Simulation summary

formula  symmetry  theory  result
(11-20)-oriented Zn3Ag2Ba surface  No. 191  r²SCAN  WF 3.25 eV
Zn3Mg2SeS4  No. 119  r2SCAN, for one domain at 0 K  magnitude of the longitudinal piezoelectric coefficient d_33 along c 0.0 pC/N